{"compound": "LiZrPtGa", "space_group": "F-43m", "method": "MACE-MPA-0 (machine-learned potential)", "lowest Γ-point phonon frequency excluding acoustic modes (imaginary reported as negative) [cm^-1]": 147.5}
{"compound": "In4BAs4Sb", "space_group": "R3m", "method": "PET-MAD-S 1.6 (machine-learned potential)", "lowest Γ-point phonon frequency excluding acoustic modes (imaginary reported as negative) [cm^-1]": 28.95}
{"compound": "Ti2Co3Cu2", "space_group": "R3m", "method": "EAM (force field)", "lowest Γ-point phonon frequency excluding acoustic modes (imaginary reported as negative) [cm^-1]": 50.55}
{"compound": "Ba2Cu2ZnO2S2", "space_group": "I4/mmm", "method": "PBEsol", "lowest Γ-point phonon frequency excluding acoustic modes (imaginary reported as negative) [cm^-1]": 58.90}
{"compound": "Ba3N", "space_group": "Cmme", "method": "PBEsol", "lowest Γ-point phonon frequency excluding acoustic modes (imaginary reported as negative) [cm^-1]": -40.69}
{"compound": "BaMg2Ag3", "space_group": "P4/mmm", "method": "HSE06", "lowest Γ-point phonon frequency excluding acoustic modes (imaginary reported as negative) [cm^-1]": 49.90}
{"compound": "BeCd3S2Te2", "space_group": "R3m", "method": "SG4", "lowest Γ-point phonon frequency excluding acoustic modes (imaginary reported as negative) [cm^-1]": 20.08}
{"compound": "FeIr6Cu", "space_group": "P4/mmm", "method": "LDA", "remark": "doubtful", "lowest Γ-point phonon frequency excluding acoustic modes (imaginary reported as negative) [cm^-1]": 96.34}
{"compound": "ZrAgZn2", "space_group": "Fm-3m", "method": "PET-OMat-S (machine-learned potential)", "lowest Γ-point phonon frequency excluding acoustic modes (imaginary reported as negative) [cm^-1]": 117.6}
{"compound": "CrIn12", "space_group": "Im-3", "method": "r2SCAN", "remark": "not the ground state", "lowest Γ-point phonon frequency excluding acoustic modes (imaginary reported as negative) [cm^-1]": 43.86}
{"compound": "Ag2ZnGeS2Se2", "space_group": "Fmm2", "method": "SevenNet-0 (machine-learned potential)", "lowest Γ-point phonon frequency excluding acoustic modes (imaginary reported as negative) [cm^-1]": 40.83}
{"compound": "MgCdHgTe3", "space_group": "C222_1", "method": "SG4", "lowest Γ-point phonon frequency excluding acoustic modes (imaginary reported as negative) [cm^-1]": 17.67}
{"compound": "Ti2NiSi2", "space_group": "P4/mbm", "method": "HSE06", "lowest Γ-point phonon frequency excluding acoustic modes (imaginary reported as negative) [cm^-1]": 144.3}
{"compound": "KLi2InF6", "space_group": "R-3", "method": "SevenNet-0 (machine-learned potential)", "lowest Γ-point phonon frequency excluding acoustic modes (imaginary reported as negative) [cm^-1]": 86.14}
{"compound": "BeHg2Se2Te", "space_group": "P3m1", "method": "MACE-MPA-0 (machine-learned potential)", "lowest Γ-point phonon frequency excluding acoustic modes (imaginary reported as negative) [cm^-1]": 18.78}
{"compound": "Mg6Ir2Ag", "space_group": "P-3m1", "method": "HSE06", "lowest Γ-point phonon frequency excluding acoustic modes (imaginary reported as negative) [cm^-1]": 49.83}